First-principles data

When K$_{4}$BrCl$_{3}$ (Im-3m) is calculated with GGA-PBEsol, the mean electronic relative permittivity is 2.764, the long-wavelength refractive index (mean over directions) is 1.663 and the birefringence (extraordinary less ordinary index) is 0.000.
We ran r2SCAN+rVV10 on a (110) film of InP (about 10 Å thick, with N for the outermost P) and found that its ionization energy is 4.91 eV.